DFT results

Calculations on a near-interfacial H_i defect in the SiO2-on-4H-SiC(1-100) structure (0.1 Å into the 4H-SiC from interface 1, bonded to 1 O at charge +1, bonded to 1 O at charge -1, Fermi level at the VBM of 4H-SiC, against H2 molecules) with r²SCAN (remark: one site in one model; its depth differs with its charge; not checked against measurements) yield a formation energy of the +1 charge state of -0.62 eV. With r2SCAN+rVV10//rev-vdW-DF2, we obtain for CHCO/Pt(111) (remark: the same calculation in rev-vdW-DF2 missed its lab check) a formation energy relative to CH4(g), H2O(g) and H2(g) of 2.61 eV. With HISS, we obtain for substitutional N at the O site in a-InGaZnO with In:Ga:Zn = 3:2:1 (at an O site originally bonded to In at 2.08 Å, In at 2.13 Å, In at 2.27 Å, Fermi level at the conduction band minimum, against ½N2 and ½O2) (remark: a learned potential made the glass; not checked against measurements, and a related check on crystals missed; a single hole may be bound too weakly; one site in one model) an energy required to form the defect in charge state 0 of 4.64 eV. With HSE06, we obtain for N on O's site in amorphous In-Ga-Zn oxide (In:Ga:Zn = 2:1:3) (at an O site originally bonded to Ga at 1.86 Å, Zn at 1.99 Å, Zn at 2.07 Å, In at 2.24 Å, Fermi level at the conduction band minimum, against ½N2 and ½O2) (remark: a learned potential made the glass; not checked against measurements, and a related check on crystals missed; one site in one model) an energy required to form the defect in charge state +1 of 5.79 eV and an energy required to form the defect in charge state -1 of 3.35 eV. Calculations on Al(CH3)3Cl/Mo(321) with r2SCAN+rVV10//rev-vdW-DF2 (remark: the same calculation in rev-vdW-DF2 missed its lab check; some starts fell apart, so it may be short-lived) yield an E_f (vs. Al(s), CH4(g), HCl(g), H2(g)) of -1.83 eV. Calculations on CHCCHCC/Ru(0001) with RPBE//rev-vdW-DF2 (remark: the same calculation in rev-vdW-DF2 missed its lab check) yield a ΔE_f [CH4(g)/H2(g) reference] of 6.92 eV. Calculations on AlH(iPr-amd) adsorbed on Al/Ni-terminated NiAl(110) (iPr-amd: N,N'-diisopropylacetamidinate) with RPBE//rev-vdW-DF2 (remark: the same calculation in rev-vdW-DF2 missed its lab check) yield an E_f (vs. Al(s), CH4(g), NH3(g), H2(g)) of 6.86 eV. Calculations on SiN(CH3)2 adsorbed on the Si-terminated (112) surface of tetragonal MoSi2 with r2SCAN+rVV10//rev-vdW-DF2 (remark: the same calculation in rev-vdW-DF2 missed its lab check; some starts fell apart, so it may be short-lived) yield an energy of formation from CH4(g), NH3(g), SiH4(g) and H2(g) of 1.24 eV. With HISS, we obtain for extra H atom at an interstitial site near the amorphous Al2O3/amorphous SiO2 interface (0.3 Å into the amorphous SiO2 from interface 2, bonded to 1 O at charge +1, bonded to 1 Al at charge -1, Fermi level at the VBM of amorphous Al2O3, against H2 molecules) (remark: one site in one model; its depth differs with its charge; not checked against measurements) a formation energy of the +1 charge state of -3.57 eV and a formation energy of the -1 charge state of 5.57 eV. Calculations on an O vacancy holding one H in amorphous Ga-Zn oxide (Ga:Zn = 1:2) (mean over 4 sites with 1 Ga + 2 Zn around the site, Fermi level at the conduction band minimum, against ½O2 and ½H2) with HSE06 (remark: a learned potential made the glass; not checked against measurements; some of its traps are shallow in r2SCAN, and may ionise in a larger cell) yield an energy required to form the defect in charge state -1 of 4.34 eV. With HSE06 (relaxed in HSE06), we obtain for F on O's site in amorphous In-Ga-Zn oxide (In:Ga:Zn = 5:1:6) (at an O site originally bonded to Zn at 1.94 Å, Zn at 1.97 Å, Zn at 2.03 Å, In at 2.10 Å, Fermi level at the conduction band minimum, against ½F2 and ½O2) (remark: a learned potential made the glass; not checked against measurements; one site in one model) an energy required to form the defect in charge state +1 of -1.49 eV. Calculations on N_O in a-InGaZnO4 (cooling rate 3 K/ps) (at an O site originally bonded to Ga at 1.82 Å, Zn at 1.91 Å, In at 2.07 Å, Fermi level at the conduction band minimum, against ½N2 and ½O2) with DD-PBE0 (remark: a learned potential made the glass; not checked against measurements, and a related check on crystals missed; one site in one model) yield an energy required to form the defect in charge state +1 of 5.76 eV and an energy required to form the defect in charge state -1 of 3.70 eV. Calculations on star-C4 adsorbed on Ni/Si-terminated NiSi(111) (star-C4: three bare carbon atoms around a fourth) with RPBE//rev-vdW-DF2 (remark: the same calculation in rev-vdW-DF2 missed its lab check; the surface itself rearranges) yield a ΔE_f [CH4(g)/H2(g) reference] of 9.29 eV. Calculations on N-doped amorphous Ga-Zn-O (one N_O, Ga:Zn = 1:1) (at an O site originally bonded to Ga at 1.80 Å, Zn at 1.85 Å, Zn at 1.96 Å, Fermi level at the conduction band minimum, against ½N2 and ½O2) with HISS (remark: a learned potential made the glass; not checked against measurements, and a related check on crystals missed; one site in one model) yield an energy required to form the defect in charge state +1 of 6.80 eV and an energy required to form the defect in charge state -1 of 3.47 eV. Calculations on near-interface oxygen vacancy in a-Al2O3/a-In3GaZn2O8 (1.1 Å into the amorphous In3GaZn2O8 from interface 1, at a site bonded to 1 Ga + 1 In + 1 Zn, Fermi level at the VBM of amorphous In3GaZn2O8, against O2 molecules) with r²SCAN (remark: one site in one model; a lower structure may be missing; not checked against measurements) yield a formation energy of the +2 charge state of -0.31 eV. Calculations on CH3CH(CH3)NCH(O)CHNCH(CH3)CH3 adsorbed on Ni(111) with optB88-vdW//rev-vdW-DF2 (remark: the same calculation in rev-vdW-DF2 missed its lab check) yield an energy of formation from CH4(g), NH3(g), H2O(g) and H2(g) of 6.37 eV. Calculations on atomic H adsorbed on Si-terminated TaSi2(10-12) with optB88-vdW//rev-vdW-DF2 (remark: the same calculation in rev-vdW-DF2 missed its lab check) yield an E_f [reference species: H2(g)] of -0.33 eV. Calculations on V_O defect in the interface region of a-SiO2 on a-InGaZnO4, interface model 2 (2.1 Å into the amorphous InGaZnO4 from interface 2, at a site bonded to 1 Ga + 2 In + 1 Zn, Fermi level at the VBM of amorphous InGaZnO4, against O2 molecules) with HISS (remark: one site in one model; a charge may be bound only by the small cell; not checked against measurements) yield a formation energy of the +1 charge state of 1.87 eV. Calculations on substitutional N at the O site in amorphous In2O3 (at an O site originally bonded to In at 2.09 Å, In at 2.14 Å, In at 2.17 Å, Fermi level at the conduction band minimum, against ½N2 and ½O2) with HSE06 (relaxed in HSE06) (remark: a learned potential made the glass; not checked against measurements, and a related check on crystals missed; one site in one model) yield an energy required to form the defect in charge state +1 of 4.17 eV and an energy required to form the defect in charge state 0 of 4.38 eV. With r2SCAN+rVV10//rev-vdW-DF2, we obtain for Sc(CH3)Cp2 adsorbed on Al/Sc-terminated Al3Sc(111) (remark: the same calculation in rev-vdW-DF2 missed its lab check; some starts fell apart, so it may be short-lived) a ΔE_f (vs. Sc(s), CH4(g), H2(g)) of 9.76 eV. With RPBE//rev-vdW-DF2, we obtain for SiH2N(CH3)2 on the Si/Ti-terminated C54 TiSi2(131) surface (a < b < c setting) (remark: the same calculation in rev-vdW-DF2 missed its lab check) an energy of formation from CH4(g), NH3(g), SiH4(g) and H2(g) of 0.94 eV. Calculations on Ti(N(CH3)2)2Cl adsorbed on N/Ti-terminated TiN(100) with optB88-vdW//rev-vdW-DF2 (remark: the same calculation in rev-vdW-DF2 missed its lab check) yield a ΔE_f (vs. Ti(s), CH4(g), NH3(g), HCl(g), H2(g)) of -1.13 eV. Calculations on SiH3SiH adsorption on Si-terminated MnP-type RhSi(011), axes ordered b < a < c with RPBE//rev-vdW-DF2 (remark: the same calculation in rev-vdW-DF2 missed its lab check; some starts fell apart, so it may be short-lived) yield a ΔE_f [SiH4(g)/H2(g) reference] of -0.54 eV. Calculations on Hf(N(CH3)2)4(NH) adsorbed on Hf/N-terminated HfN(100) with rev-vdW-DF2 (remark: this method missed its lab check; the program warned about an electronic state) yield an E_f (vs. Hf(s), CH4(g), NH3(g), H2(g)) of 0.63 eV. With RPBE//rev-vdW-DF2, we obtain for cyclo[CH2CH2CH2CHCH2CH2CHCH] on Si-terminated IrSi(011) (axes b < a < c) (remark: the same calculation in rev-vdW-DF2 missed its lab check) a ΔE_f [CH4(g)/H2(g) reference] of 8.41 eV. Calculations on Rh(CO) adsorbed on the Rh(111) surface precovered with 7.9 × 10^14 O atoms/cm² (1.01 nm² cell) with RPBE//rev-vdW-DF2 (remark: the same calculation in rev-vdW-DF2 missed its lab check on clean surfaces; the layer rearranges into a higher form than its reference, and a lower one may exist; the search may have missed a lower arrangement of the layer) yield an E_f (vs. Rh(s), CH4(g), H2O(g), H2(g)) of 3.23 eV and a ΔΔE_ads vs. clean surface (positive = weaker binding) of 0.98 eV. Calculations on Al(N(CH3)2)Br(ads) on Al3Ti(110) (Al-terminated) with r2SCAN+rVV10//rev-vdW-DF2 (remark: the same calculation in rev-vdW-DF2 missed its lab check) yield a ΔE_f (vs. Al(s), HBr(g), CH4(g), NH3(g), H2(g)) of -1.33 eV. Calculations on Ti(C2H5)I3 adsorbed on Al-terminated γ-TiAl(110) with optB88-vdW//rev-vdW-DF2 (remark: the same calculation in rev-vdW-DF2 missed its lab check) yield an E_f (vs. Ti(s), CH4(g), HI(g), H2(g)) of -4.60 eV. With RPBE//rev-vdW-DF2, we obtain for Mo(NH)F2 bound to the (001) face of β-Mo2N terminated by both molybdenum and nitrogen (remark: the same calculation in rev-vdW-DF2 missed its lab check) an E_f (vs. Mo(s), HF(g), NH3(g), H2(g)) of -1.86 eV. Calculations on self-trapped holes (a peroxide at charge +2) in amorphous In-Ga-Zn oxide (In:Ga:Zn = 3:1:2) (on atoms within a few Å of an O site at the top of the valence band, originally bonded to Zn at 1.96 Å, In at 2.05 Å, In at 2.07 Å, Fermi level at the conduction band minimum, against the perfect film) with HISS (remark: a learned potential made the glass; not checked against measurements, and a related check on crystals missed; one site in one model) yield an energy required to form the defect in charge state +2 of 3.71 eV. With optB88-vdW//rev-vdW-DF2, we obtain for CHCHCCCHC/Ir(211) (remark: the same calculation in rev-vdW-DF2 missed its lab check) a ΔE_f [CH4(g)/H2(g) reference] of 6.01 eV. With DD-PBE0, we obtain for Cl on O's site in amorphous In-Ga oxide (In:Ga = 1:2) (at an O site originally bonded to Ga at 1.94 Å, Ga at 1.97 Å, In at 2.19 Å, Fermi level at the conduction band minimum, against ½Cl2 and ½O2) (remark: a learned potential made the glass; not checked against measurements; one site in one model; includes a lasting rearrangement of the glass) an energy required to form the defect in charge state -1 of 2.36 eV.